First-principles data

[r2SCAN meta-GGA] PdAgZnIn (110) surface in #216, 9.0 Å thick layer: density of states within about 0.2 eV of the Fermi level = 0.334 states/eV per atom